Nb<sub>2</sub>AlC MAX phase, Se atom occupying a C lattice site, sublattice concentration 1/8
functional: r2SCAN
substitution energy: 3.78 eV

monoclinic S4 Sn1 Zr1 (C2/m)
functional: LDA
remark: doubtful: differences from other cells or methods may come from unequal k-meshes, smearings or other settings
hole mass (harmonic mean over directions): 0.622 m_e

orthorhombic Al1 Co1 Ti1 (Cmcm), neutral vacant Al site, pure-element reservoirs, 36-atom supercell
functional: HSE06
remark: doubtful: it includes the strain energy of another functional's geometry
formation energy: 3.41 eV

rhombohedral S1 Se1 Sn2 (R3m), neutral vacant Se site, 28-atom host supercell
functional: HISS
theoretical widest gap near the Fermi level: 0.632 eV
theoretical gap between filled and empty levels: 0.632 eV